Computed values

LDA predicts that tetragonal TiTa2Mo3 (space group P4/mmm, No. 123) (remark: doubtful: it includes the strain energy of another functional's geometry) has a formation energy of -0.13 eV/atom.
HSE predicts that Ir substituting for Co in Hf4CoBi2 (space group C2/c) (1 in 4) has a density of states within about 0.4 eV of the Fermi level of 0.480 states/eV per atom.